{"formula": "titanium niobium rhenium boride (TiNb3Re2B4)", "sg": "Amm2", "case": "(131) surface plane", "xc": "DFT-LDA", "E_surf [J/m²]": 3.69}
{"formula": "Y2ReIr3", "sg": "R-3m", "case": "face: (1 0 1)", "xc": "r2SCAN meta-GGA", "minimum surface energy among terminations of the (101) plane [J/m²]": 1.51}
{"formula": "MgZnO2", "sg": "P4/mmm", "xc": "r2SCAN, without spin-orbit coupling, over all directions", "CBM effective mass [m_e]": 0.27}
{"formula": "molybdenum(III) oxide (Mo2O3)", "sg": "R-3c", "case": "(0001) surface plane", "xc": "r2SCAN+U", "E_surf [J/m²]": 1.52}
{"formula": "Nb2PSe2(0001)", "sg": "P63/mmc", "xc": "DFT (PBEsol)", "E_surf [J/m²]": 0.08}
{"formula": "cubic SrVO3", "xc": "r2SCAN meta-GGA", "ΔHf [eV atom⁻¹]": -3.05}
{"formula": "K3Yb2(PO4)3", "sg": "Ia-3d", "xc": "r2SCAN meta-GGA", "remark": "the magnetic order is undecided", "magnetization M [μ_B/atom]": 0.00}
{"formula": "CaY3CuAu3Si4", "sg": "P63/mmc", "xc": "DFT (PBEsol)", "bulk modulus K [GPa]": 96}